Simulation summary

- GaCu2Ti (1 1 0) surface [Fm-3m], 6.3 Å thick film: LDA (remark: doubtful: it includes the strain energy of another functional's geometry) surface energy 1.98 J/m^2
- Cd3SeTe2 (0 1 0) surface [Cc], 6.7 Å thick film: PBEsol conduction band minimum below the vacuum level 3.88 eV
- In3P2As [P63mc], neutral missing P atom (site 1 of 2), 36-atom simulation cell: r2SCAN mean outward displacement of first-shell atoms from the defect site -0.254 Å, largest displacement magnitude among host-lattice atoms 0.355 Å
- Sn5Ni5NbZr4 [R3m], Al substituting for Sn (site 5 of 5), on 1 of 15 sublattice sites: PBEsol DOS near E_F (about ±0.4 eV) 0.262 states/eV per atom
- Sn4NiIr7 [C2/m]: SevenNet-l3i5 (machine-learned potential) E_f -0.03 eV per atom
- LiNa4I5 (1 0 0) surface [Immm], 6.7 Å thick film: r2SCAN+D4 ionization potential (IP) 5.68 eV
- Cu3SbSe4 [Pmn21]: r2SCAN+SOC DOS near E_F (about ±0.4 eV) 0.326 states/eV per atom
- bixbyite diindium trioxide [Ia-3], Gd substituting for In (site 2 of 2), on 1 of 16 sublattice sites: PBEsol substitution energy E_sub -4.32 eV
- copper(II) metavanadate (1 1 0) surface [P-1], 12.8 Å thick film: WC (remark: doubtful: it includes the strain energy of another functional's geometry) surface energy 0.76 J/m^2
- trigonal GST427, neutral missing Te atom (site 2 of 4), 52-atom simulation cell: r2SCAN+rVV10 mean outward displacement of first-shell atoms from the defect site -0.216 Å, largest displacement magnitude among host-lattice atoms 0.236 Å
- hafnium germanate [I41/amd], In substituting for Ge, on 1 of 8 sublattice sites: r2SCAN total spin magnetic moment of the cell 1 μB, largest on-site spin moment 0.129 μB
- ZnLa2Si [P21/m], neutral C interstitial defect, supercell size: 32 atoms, reference: pure elements: PBEsol formation energy E_f 0.71 eV
- TaTi2Ge (1 1 0) surface [P4/mmm], 9.4 Å thick film: r2SCAN mean nearest-neighbor separation 2.713 Å, vertical distance between the film's topmost and bottommost nuclei 7.618 Å, minimum atomic pair distance r_min 2.675 Å
- Pd6Ge2As [P-62m]: PET-OMat-S (machine-learned potential) E_f -0.48 eV per atom
- Sn3Pd2 [P63/mmc]: mBEEF E_f -0.55 eV per atom
- Pd14MgSb [P4/mmm], Cd substituting for Pd (site 1 of 5), on 1 of 28 sublattice sites: PET-MAD-S 1.6 (machine-learned potential) substitution energy E_sub -1.15 eV
- YSeO3F [P21/c]: mBEEF (remark: doubtful: it includes the strain energy of another functional's geometry) E_f -2.66 eV per atom
- ZnBaSi [P63/mmc]: r2SCAN+D3(BJ)-ATM E_f -0.47 eV per atom
- ZrPdSn [P63/mmc], (11-20) surface, 9.3 Å film: HSE06 computed E_gap 0.00 eV
- Ba3In2Ge2 [Immm], (100) surface, 4.5 Å film: r2SCAN workfunction 2.60 eV
- Ag2CuAl2 [R3m], Pd substituting for Cu, 1 in 7: MS1 DOS near E_F (about ±0.4 eV) 0.302 states/eV per atom
- Sn3K2Te5 [C2/m]: PBEsol (remark: without LO-TO splitting) highest phonon wavenumber at q = 0 (without LO–TO splitting) 159 cm^-1
- Pt4Rh (10-11) surface [R-3m], 9.5 Å thick film: SOGGA workfunction 5.51 eV
- Sb8Se3 [C2/m]: rVV10 DOS near E_F (about ±0.4 eV) 0.180 states/eV per atom